Computed values

At<sub>6</sub>Cs<sub>2</sub>Po (space group Fm-3m, #225) was studied in r2SCAN meta-GGA (remark: doubtful), where its directional harmonic mean hole mass ⟨1/m<sub>h</sub>*⟩⁻¹ equals 0.749 m0.
Within PBEsol+D3(BJ), Al<sub>2</sub>Se<sub>4</sub>Te (space group I4/m, #87) is found to have a heat of formation of -0.58 eV/atom.